First-principles data

r2SCAN gives a Zn atom (bonded to 5 O; to 4 O without the defect; 2.35 Å from the defect) at interstitial H (charge -1; as a hydroxyl; nearest metals Zn at 2.3 Å, Zn at 2.3 Å, Zn at 2.4 Å, Zn at 2.4 Å and Zn at 2.5 Å) in non-crystalline Ga-Zn oxide of metal composition Ga:Zn = 1:5 (remark: not checked against measurements; a learned potential made the glass; it may ionize in a larger cell; metals trap two of the electrons, and in HSE06 such forms are almost never as stable as charge +1; includes a lasting rearrangement of the glass; without the cell's charged background, about 0.2 eV higher per unit of positive charge; with the core hole its sign may differ) an initial-state Zn 1s binding-energy shift (relative to its element's mean in the defect-free film) of -0.34 eV and an initial-state Zn 1s binding-energy shift (relative to the same atom without the defect) of -0.60 eV.